crystal; system; theory; remark; reaction enthalpy at 298 K [kJ/mol]
gas-phase reaction MoO2(acac)2 + SiH3NHSiH3 → MoO(N(SiH3)2)(acac)2(OH); "second reactant: a molecular model of an imide bridge; surface modeled: silicon nitride; acac: acetylacetonate"; PW6B95-D3(BJ)//ωB97X-D3(BJ); not checked against measurements; 31.0